According to transition-state theory with Eckart tunneling on ωB97M-V//ωB97X-D3(BJ), the bimolecular gas-phase addition step SiH2Cl2 + WOCl4 → W(SiH2ClO)Cl5 (remark: not checked against measurements; may be far slower at low pressure) has a log10 of the rate constant in cm³ molecule⁻¹ s⁻¹ (100 °C, high-pressure limit) of -28.7, a log10 of the rate constant in cm³ molecule⁻¹ s⁻¹ (200 °C, high-pressure limit) of -25.9, a log10 of the rate constant in cm³ molecule⁻¹ s⁻¹ (300 °C, high-pressure limit) of -24.0 and a log10 of the rate constant in cm³ molecule⁻¹ s⁻¹ (400 °C, high-pressure limit) of -22.6.